First-principles data

Within DFT (PBEsol), anatase TiO2 with 1 Al for Ti and 1 V for Ti in 16 formula units (lowest arrangement found, stress-free, space group Pm) (remark: not checked against measurements) is found to have a lowest Γ-point optical phonon frequency (48-atom cell, no LO-TO splitting) of 62 cm-1 and a maximum optical phonon frequency at Γ (48-atom cell, LO–TO splitting neglected) of 833 cm-1. An O atom (bonded to C, and to Zn of the surface; accepting an H bond from O) of intact adsorbed HCOOH on hydroxylated wurtzite ZnO(0001) (5.6 bridging OH/nm²) (areal coverage of 0.92 per square nanometer) was studied in r2SCAN ΔSCF on r2SCAN+rVV10 geometries (remark: the slab has an unscreened polarization field; at best metastable, as a reacted form is lower; a bond of the surface opens), where its final-state (screening) contribution to the O 1s binding energy shift from the substrate line equals 1.31 eV. C_O with added H near the a-Al₂O₃/a-InGaZnO₄ interface (a-InGaZnO₄ side of interface 1, d = 1.2 Å) was studied in HSE06 hybrid DFT (remark: one site in one model; the passivant doesn't stay bonded at the defect; its depth differs with its charge), where its total spin magnetisation in charge state +6 equals 1 μ_B and its largest atomic Hirshfeld spin population, on C, charge state +6 equals 0.55 μ_B. A substitutional hafnium atom in C (carbon) (space group Fd-3m) (charge +1, spin 1/2, about Cs symmetry, nucleus: C with 4 C at 1.51 to 1.55 Å, 2.22 Å from the atom with the most spin, mean of 2 alike) was studied in r2SCAN on HSE06 geometries (remark: in a test radical the isotropic part was over 25% off the all-electron value), where its ¹³C Fermi contact term a equals 25.7 MHz and its anisotropic ¹³C HFC A_aniso (A∥ = A_iso + 2A_aniso) equals 4.62 MHz. Within binary-encounter-Bethe (BEB) theory on G0W0 levels//ωB97X-D3(BJ), gaseous LaCl2Br (name: bromodichlorolanthanum) (remark: not checked against measurements) is found to have a maximum total electron-impact ionization cross section of 16.8 Å² and a peak position of the electron-impact ionization cross section of 64 eV. Within RPBE//rev-vdW-DF2, the reaction Ir(C2H4)2(Cp)* + O* → Ir(cyclo[CCHCHCHCH])(C2H4)2* + OH* on Ir(100) (remark: a lower minimum lies just before the saddle; DFT didn't follow the whole path) is found to have an activation barrier with respect to the separately adsorbed reactants of 0.37 eV. Within scalar-relativistic Hartree-Fock, an isolated Os⁰–Tl⁰ atom pair (lowest-lying state found, measured from the free-atom dissociation limit) (remark: not checked against measurements) is found to have a pair interaction energy at an interatomic distance of 1 Å of 355.8 eV and a pair interaction energy at an interatomic distance of 1.1 Å of 228.6 eV. N on O's site next to P on Si's site in ZrSiO4 (space group I41/amd) (charge 0, Cs symmetry, atom: the defect's N, with 1 P, 2 Zr and 2 O as neighbours) was studied in r2SCAN meta-GGA, where its Einstein wavenumber ν̃_E in the stiffest direction with the remaining atoms held fixed equals 1047 cm-1, its Einstein-oscillator wavenumber ν̃_E for one atom vibrating along its second-stiffest axis in an otherwise rigid lattice equals 556 cm-1 and its lowest vibrational wavenumber from the single-atom partial Hessian (all other atoms frozen) equals 373 cm-1. An added F atom (bonded to 1 Hf at 1.91 Å; at the interface) at a Se vacancy with added 2 F (charge -2; 1.2 Å into the monolayer WSe2 from the interface) in a stack of a-HfO₂/1L-WSe₂ heterostructure was studied in HSE06 ΔSCF on HSE06+D3(BJ) geometries (remark: atoms' shifts narrowly missed their lab check; one small model of the interface), where its F 1s binding energy referenced to the valence band maximum of monolayer WSe₂, single-line calibrated equals 682.81 eV. Within LDA on r2SCAN+rVV10 geometries, a short-circuited Ir(111)/Hf₀.₅Zr₀.₅O₂(111)/Ir(111) capacitor with the film in the ferroelectric Pca2_1 phase (6 cation planes thick, ordered alloy, fcc Ir strained to fit the film, abrupt single-domain model, polarization counted from cubic fluorite, with 1/2 O removed and 1/2 N added for each outermost cation at its top interface) (remark: not checked against measurements) is found to have a ΦBn(P↑) − ΦBn(P↓), averaged over both interfaces of -0.19 eV and an energy of the up-polarized state relative to the down-polarized state of 0.03 J/m^2. The reaction SiH4(g) → SiH3* + H* (dissociative adsorption) at two atoms of one trimer (bare As and bare As) on clean InAs(111)B-(2×2) surface (A = 1.92 nm² per surface cell) was studied in transition-state theory on r2SCAN+rVV10 (remark: this method missed its lab check on barriers), where its log10(rate/s⁻¹) per free site from the gas at 1 Torr, 400 °C equals -9.1, its log10(rate/s⁻¹) per free site from the gas at 1 Torr, 550 °C equals -6.8, its log10(rate/s⁻¹) per free site from the gas at 1 Torr, 700 °C equals -5.2, its common logarithm of the rate constant in s⁻¹ for the adsorbed reactant to cross the barrier at 400 °C equals -2.2 and its common logarithm of the rate constant in s⁻¹ for the adsorbed reactant to cross the barrier at 550 °C equals 0.4. A Ga atom (bonded to 5 O; 3.62 Å from the defect) at an O vacancy with one H 2.2 Å away (charge -1; as H on metal; the missing O was bonded to 2 Ga and 1 Zn; the metals nearest to the vacant site are Ga at 1.2 Å, Zn at 1.9 Å, Ga at 2.4 Å, Ga at 2.7 Å and Zn at 3.1 Å) in amorphous Ga-Zn-O with Ga:Zn = 2:1 was studied in HSE06 on r2SCAN geometries (remark: such values missed their lab check; a learned potential made the glass; metals trap two of the electrons), where its ⁷¹Ga quadrupolar coupling constant C_Q equals 12.4 MHz. The reaction OH* + AcOH → OAc* + H2O (surface group's replacement) on α-cristobalite SiO₂(101) with a single-silanol density of 4.9 nm⁻² (in-plane supercell area of 1.63 nm²) was studied in HSE06-D3(BJ)//r2SCAN+rVV10 with a CCSD(T) cluster correction (remark: not checked against measurements), where its ΔE_ads of the pre-reaction complex (negative when bound) equals -0.94 eV, its reaction energy from separated reactants to separated products equals -0.08 eV, its E(adsorbed products before desorption) − E(separated reactants) equals -0.53 eV and its desorption energy E_des of the gaseous product equals 0.45 eV. Nitrogen on the oxygen site in rutile tin dioxide (overall spin moment 2 μB when the defect charge is +1, 1 μB when it is 0) was studied in r2SCAN meta-GGA (remark: one charge is never the lowest (negative U); one charge would lose its carrier to a band), where its configuration coordinate displacement ΔQ for the +1/0 transition equals 2.04 amu^½ Å and its ΔR_max between charge states +1 and 0 equals 0.11 Å. Within rev-vdW-DF2, the elementary step Al(N(CH₃)₂)F₂* → N(CH₃)₂* + AlF₂* on NiAl(100) with Al termination (remark: this method missed its lab check) is found to have a reaction barrier measured from the adsorbed reactant of 0.86 eV and a transition-state level on the energy profile, with the gas-phase reactant as zero of -2.22 eV. Within HSE06 hybrid DFT, the gallium–vacancy complex (Ga(Hf)–Vac(O)) in ordered Hf₀.₅Zr₀.₅O₂ (space group Pc) (polar orthorhombic phase, Hf and Zr in alternate (001) planes, charge -2, spin 1/2, on the O site with 2 Hf and 1 Zr at a mean 2.11 Å, about C1 symmetry, nucleus: Zr with 7 O at 2.05 to 2.30 Å, with the most spin) (remark: not checked against measurements) is found to have a ⁹¹Zr nuclear quadrupole coupling constant (NQCC) of 25.0 MHz and a nuclear quadrupole coupling asymmetry η of 0.78. The etch step NF3(g) → F (on 1 Si) + NF2 (on 1 Ge) (NF3 breaking its N-F bond) on Si₀.₅Ge₀.₅(100)-p(2×2) buckled-dimer surface, no adsorbates (simulation cell of 1.22 nm²) was studied in r2SCAN+rVV10 (remark: one random arrangement of the alloy), where its ZPE correction to the activation energy from the adsorbed state equals -0.03 eV, its ZPE(TS) − ZPE(separated reactants) equals -0.01 eV, its zero-point contribution to the adsorption energy of the reactant equals 0.02 eV and its change in zero-point energy from the separated reactants to the product equals 0.01 eV. An ordered monolayer of the carboxylic acid C13H26O2 (R-COOH → RCOO* + H*, R = dodecyl, H* on a surface anion) on bare rutile GeO₂(110) (3-molecule cell, 4.2 molecules/nm²) was studied in optB88-vdW on rev-vdW-DF2 geometries (remark: not checked against measurements; sensitive to the slab's thickness; protons moved, so the layer isn't quite the equation's product), where its average reaction energy per adsorbate (uncoated surface and gas as reference, negative = favourable) equals -3.18 eV. Within HSE06 hybrid DFT, C on O's site in alpha-Al2O3 (space group R-3c) (net spin 2 μB at charge 0 and 1 μB at charge -1) (remark: such energies were too low in their lab check) is found to have an Eem for electron capture at q = 0 (vertical, if radiative) of 2.92 eV, an E_opt (vertical), electron photoionization to the conduction band from charge -1 of 5.78 eV, a classical (Franck-Condon) emission energy for radiative hole capture at charge -1 of 2.33 eV and a vertical valence-band-to-defect transition energy, initial charge 0 of 5.20 eV. diamond (Fd-3m) with B on 3.12% of the C sites (5.5×10²¹ cm⁻³) (periodic array of neutral dopants, at the undoped r2SCAN lattice, no spin-orbit coupling) was studied in HSE06 on r2SCAN geometries (remark: this method missed its lab check), where its optical effective mass of the undoped host at the same hole concentration in the rigid-band approximation equals 0.547 mₑ and its unscreened free-carrier plasma energy from rigid emptying of the undoped host's valence bands to the same hole concentration equals 3.74 eV. Within r2SCAN+rVV10, ferroelectric orthorhombic (Pca2_1) Hf₀.₅Zr₀.₅O₂(001) sandwiched between RuAl(110) electrodes under short-circuit conditions (8 cation planes thick, ordered alloy, CsCl-type RuAl strained to fit the film, abrupt single-domain model, polarization counted from cubic fluorite, with 1/2 O removed and 1/2 F added for each outermost cation at its top interface, polarized toward the top interface, at the interface that the polarization points away from) (remark: not checked against measurements) is found to have a 2D density of Zr(film)···Ru(electrode) close contacts of 6.3 per nm², a shortest contact distance between film Zr and electrode Ru atoms of 2.73 Å, an average Zr(film)–Ru(electrode) contact distance of 3.29 Å, a 2D density of Hf(film)···Ru(electrode) close contacts of 6.3 per nm², a shortest contact distance between film Hf and electrode Ru atoms of 2.77 Å and an average Hf(film)–Ru(electrode) contact distance of 3.34 Å. Within harmonic transition-state theory on r2SCAN+rVV10//rev-vdW-DF2, the reaction SiClN(CH3)2* → N(CH3)2* + SiCl* on Si-terminated HfSi(210) (axes b < c < a) (remark: the same calculation in rev-vdW-DF2 missed its lab check on barriers) is found to have a log10 k_fwd (s⁻¹) at 200 °C of 2.0, a log10 k_fwd (s⁻¹) at 300 °C of 4.1, a log10 k_fwd (s⁻¹) at 400 °C of 5.5 and a log10(k_rev/s⁻¹) at 300 °C, per site at unit coverages of 8.1. one Mo atom filling a single Ru vacancy in the uppermost plane of the Al/Ru-terminated RuAl (110) facet was studied in BEEF-vdW on rescaled rev-vdW-DF2 geometries (remark: the same calculation in rev-vdW-DF2 missed its lab check on pure metals), where its substitution energy of Mo for Ru relative to bulk Mo and bulk Ru equals 0.79 eV and its impurity segregation energy, E(this site) − E(same site type 4.2 Å deep) equals -0.32 eV. Within r2SCAN meta-GGA, an O atom (bonded to 2 Ga and 1 Zn; to 3 Ga without the defect; 2.88 Å from the defect) at an O vacancy holding one H (charge -1; as H on metal; the missing O was bonded to 3 Ga; nearest metals Ga at 1.5 Å, Ga at 2.1 Å, Ga at 2.4 Å, Ga at 3.7 Å and Ga at 3.8 Å) in non-crystalline In–Ga–Zn oxide with [In]:[Ga]:[Zn] = 1:4:1 (remark: not checked against measurements; a learned potential made the glass; metals trap two of the electrons, and in HSE06 such forms are almost never as stable as charge +1; without the cell's charged background, about 0.2 eV higher per unit of positive charge; with the core hole its sign may differ) is found to have an initial-state O 1s core-level binding energy shift relative to the O average in the defect-free film of -0.39 eV and a change in the atom's initial-state O 1s binding energy on introducing the defect of 0.11 eV.